[harmonic transition-state theory on rev-vdW-DF2] reaction Rh(CH2CHCHCH2)(Cp)* → Rh(cyclo[CCHCHCHCH])(CH2CHCHCH2)* + H* on Rh(111) precovered with 7.6 CO per nm², slab area 1.57 × 10⁻¹⁴ cm² per cell (remark: this method missed its lab check on clean surfaces' barriers; an adsorbate's ring lies on the surface, and has nearly left its metal; the barrier may be too low, as DFT didn't follow the whole path; may be too fast, as any rise to the separated fragments isn't counted): log10 of the forward rate constant in s⁻¹ at 200 °C = 5.8, log10 of the forward rate constant in s⁻¹ at 300 °C = 7.1, log10 of the forward rate constant in s⁻¹ at 400 °C = 8.0
[r2SCAN molecular dynamics] single-silanol α-cristobalite SiO₂(101) (4.9 nm⁻²) dosed with 2.5 nm⁻² HCl, one impact of a neutral 50 eV Ar atom, incident along the normal, aimed at a point 0.1 Å from the highest Si atom, on a line that passes 1.16 Å from H 0.5 Å above the top and 0.81 Å from O 0.1 Å below the top, slab at 0 K, depths below the host's highest atom, negative above it (remark: one trajectory, not a mean): instantaneous slab kinetic energy (t = 0.8 fs) = 0.00 eV, instantaneous slab kinetic energy (t = 5 fs) = 0.00 eV, instantaneous slab kinetic energy (t = 9.2 fs) = 0.00 eV, instantaneous slab kinetic energy (t = 13.4 fs) = 0.04 eV, instantaneous slab kinetic energy (t = 17.6 fs) = 1.29 eV, instantaneous slab kinetic energy (t = 20.3 fs) = 5.19 eV
[HISS] β-silicon nitride, P_Si–P_Si center, spin state with total moment 1 μB for defect charge +1 and 0 μB for defect charge 0, metastable form of the defect at charge +1 (remark: it has rearranged away from the named sites; one charge is never the lowest (negative U); such values missed their lab check): PL band width W(0 K) for electron capture by the +1 state = 0.74 eV, emission bandwidth at 0 K for hole capture by a center of charge 0 = 0.64 eV
[DFT-r2SCAN] zinc-blende GaAs in F-43m, Be on Ga's site next to a vacancy of As, charge 0, atom: Be with 3 As at 2.21 Å, part of the defect (remark: the vacancy's electrons may be shared out unevenly): ground-state q_Bader(Be) = 1.55 e